According to LDA, AuAlSSe in Pm, No. 6 (at the lattice parameters of InAlSSe) has a near-Fermi-level density of states (DOS, window half-width ≈ 0.2 eV) of 0.514 states/eV per atom.
According to r²SCAN+D3(BJ), As4Se3 in R-3m, No. 166 (uniaxial [1-100] strain of +1.5%, laterally clamped) has an E_strain of 1.837 meV per atom and a tension-positive uniaxial stress of 1.761 GPa.
At the PBEsol+DMFT level, Rh3P3I5F in P31m, No. 157 shows a largest paramagnetic-state d-shell local moment at long times of 0.000 μ_B and a highest instantaneous on-site magnetic moment of the d electrons of 1.171 μ_B.
At the SevenNet-0 (machine-learned potential) level, TiNbCoSi2 in I-4m2, No. 119 (at a pressure of 2.5 GPa) (remark: without LO-TO splitting) shows a highest-frequency Γ mode without LO–TO splitting of 594 cm-1.